According to r²SCAN ΔSCF, the (V_Al–Y_Al) defect complex in wurtzite aluminum nitride (space group P6_3mc) (charge -3, atom: Y with 5 N at 2.08 to 2.48 Å, part of the defect) (remark: such values missed their lab check, which had only other elements) has an Y 3d binding energy minus that of yttrium substituting for aluminum in charge state 0 of -1.54 eV, an initial-state Y 3d binding-energy shift with respect to the Y_Al defect with charge 0 of -1.52 eV and an Y 3d XPS shift due to final-state effects (referenced to yttrium substituting for aluminum in the 0 charge state) of -0.02 eV.